Crystal  System  Method  Remark  Result
substitutional F at the O site in low-density amorphous InGaZnO₄ (ρ = 5.24 g/cm³)  at an O site originally bonded to Ga at 1.91 Å, Zn at 1.95 Å, In at 2.17 Å, Fermi level at the conduction band minimum, against ½F2 and ½O2  DFT (r2SCAN)  a learned potential made the glass; not checked against measurements; one site in one model  formation energy (charge +1) -0.61 eV; formation energy (charge -1) -0.03 eV
CFC(O)O(ads) on Ru(0001)  -  RPBE//rev-vdW-DF2  the same calculation in rev-vdW-DF2 missed its lab check  formation energy (against H2O(g), CH4(g), HF(g) and H2(g)) 4.76 eV
BHCl(ads) on Mo(321)  -  r2SCAN+rVV10//rev-vdW-DF2  the same calculation in rev-vdW-DF2 missed its lab check; some starts fell apart, so it may be short-lived  formation energy (against BH3(g), HCl(g) and H2(g)) -3.35 eV
CHC(O)CCHCHC adsorbed on Rh(211)  -  r2SCAN+rVV10//rev-vdW-DF2  the same calculation in rev-vdW-DF2 missed its lab check; the slab's lower magnetic state isn't used  formation energy (against CH4(g), H2O(g) and H2(g)) 6.53 eV